HfNb4C5 (space group R-3m), +2.4% biaxial strain in the (0001) plane by GGA-PBE => V/N 12 Å^3/atom